## WPt9In2 [P4/mmm]
r²SCAN results
net moment: 0.00 μB per atom

## InZn<sub>2</sub>Sr<sub>8</sub> [C2/m]
r²SCAN results
net moment: 0.08 μB per atom

## Al<sub>5</sub>CoGd [P4/mmm]
r²SCAN results
net moment: 0.00 μB per atom

## Fe<sub>4</sub>MoTi<sub>5</sub> [P4/mmm]
r²SCAN results
net moment: 0.00 μB per atom

## CrYBr<sub>6</sub> [C2]
r2SCAN+U+rVV10 results
net moment: 0.38 μB per atom

## ZrNi3Ga2 [P63/mmc]
r²SCAN results
net moment: 0.00 μB per atom

## SnPd<sub>5</sub>Mn<sub>2</sub> [Pbam]
r²SCAN results
net moment: 0.00 μB per atom

## Ir<sub>2</sub>VTaCa [I-4m2]
r²SCAN results
net moment: 0.00 μB per atom